Simulation summary

Formula  Symmetry  Method  Result
Mg2Au8In  Immm, #71  r²SCAN  average volume per atom 18.2 Å³ per atom
La2RhRuO8  P-1, #2  r²SCAN  shortest Rh–O bond length 1.91 angstrom; shortest Ru–O bond length 1.92 angstrom; shortest La–O bond length 2.34 angstrom
Y-211 (BaY2CuO5)  -  r2SCAN shifted to the HSE06 gap  refractive index in the long-wavelength limit 1.99; optical permittivity ε_opt 3.97; real refractive index (589 nm) 2.04; Δn(λ → ∞) 0.075; birefringence value (Δn) at λ = 589 nm 0.096; ν_d 29
La4PtZn3  P4/mmm, #123  r²SCAN  Drude plasma energy ħΩ_p 3.72 eV; r.m.s. Fermi speed 3.93 ×10⁵ m/s; bulk resistivity × electron mean free path 15.7 ×10⁻¹⁶ Ω m²; minimum plasma frequency 2.74 eV; largest principal plasma frequency 4.13 eV; ρλ along the most favorable axis 13.1 ×10⁻¹⁶ Ω m²